Simulation summary

formula & case & functional & remark & transition-state energy relative to the separately adsorbed reactants [eV] \\
\hline
surface step HCl* + O* → OH* + Cl* over Si-terminated WSi$_{2}$(112) (tetragonal phase) & - & optB88-vdW//rev-vdW-DF2 & the same calculation in rev-vdW-DF2 missed its lab check; the surface itself rearranges; a lower minimum lies just before the saddle; the top lies below the separated reactants or products & -0.03 \\
CCHCHCHCHC* + O* -> CCHCHCCHC* + OH* on Ru (0001) & - & RPBE//rev-vdW-DF2 & - & 1.45 \\
reaction Mo(acac)3* + H* → Mo(acac)2* + Hacac* on Mo(110) & Hacac: acetylacetone (enol), acac: acetylacetonate & RPBE//rev-vdW-DF2 & the saddle is only one stage's, and another may be higher; a much lower path may exist; DFT didn't follow the whole path & 2.05 \\
surface reaction MoF₆* + SiI₃* ⟶ MoF₅* + SiFI₃* on the Si-terminated Mo₃Si(110) slab & - & r2SCAN+rVV10//rev-vdW-DF2 & the same calculation in rev-vdW-DF2 missed its lab check; further bonds break past the saddle & 1.56 \\
the reaction Al(CH3)* + H* → Al* + CH4* on Rh(211) & - & RPBE//rev-vdW-DF2 & - & 1.22 \\
elementary step Mo(NH$_{2}$)F$_{2}$* + H* → Mo(NH$_{2}$)F* + HF* on β-Mo$_{2}$N(001) with mixed Mo/N termination & - & RPBE//rev-vdW-DF2 & - & 1.68 \\
reaction Ir(MeCp)(cod)* + O* → Ir(cod)* + cyclo[C(CH3)(O)CHCHCHCH]* on Ir(211) & cod: 1,5-cyclooctadiene & r2SCAN+rVV10//rev-vdW-DF2 & the same calculation in rev-vdW-DF2 missed its lab check; the saddle is only one stage's, and another may be higher; a much lower path may exist; DFT didn't follow the whole path & 2.89 \\
surface reaction Al(CH₃)₂Cl₂* + RhCl₂* ⟶ Al(CH₃)Cl₂* + Rh(CH₃)Cl₂* on the Al/Rh-terminated RhAl(110) slab & - & optB88-vdW//rev-vdW-DF2 & the same calculation in rev-vdW-DF2 missed its lab check; a lower path, on which other bonds change too, may exist & 1.09 \\
reaction SiN(CH3)2* + H* → HN(CH3)2* + Si* on Si-terminated MnP-type RhSi(011) (axes b < a < c) & - & rev-vdW-DF2 & this method missed its lab check; only an estimate, as no saddle converged & 0.77 \\
*Ta(NH$_{2}$)Cl$_{3}$ + *H → *Ta(NH$_{2}$)Cl$_{2}$ + *HCl step over N-terminated ε-phase TaN(10$\bar{1}$1) & - & RPBE//rev-vdW-DF2 & the saddle is mainly another motion than the bond's breaking; a reactant or product has no intact minimum & 2.82 \\
surface step TaH$_{2}$* + H* ⟶ TaH* + H$_{2}$* on TaSi$_{2}$(10$\bar{1}$2) terminated by Si & - & rev-vdW-DF2 & this method missed its lab check; the surface itself rearranges & 1.17 \\
surface reaction Ti(CH$_{3}$)Cl$_{3}$(ads) + H(ads) → TiCl$_{3}$(ads) + CH$_{4}$(ads) on N/Ti-terminated TiN(100) & - & rev-vdW-DF2 & this method missed its lab check & 0.45 \\